{"compound": "Ga4SSeTe2", "space_group": "P3m1", "method": "DFT (LDA)", "mean atomic volume [Å^3/atom]": 25.7}
{"compound": "Br6CdGe", "space_group": "R3", "method": "PBE+D3(BJ)", "ρ [g/cm3]": 4.667, "mean nearest-neighbour distance [angstrom]": 2.551, "lattice parameter a [angstrom]": 6.685, "c-axis lattice parameter [angstrom]": 18.33, "mean Ge-site bond distance (CN = 6) [angstrom]": 2.520}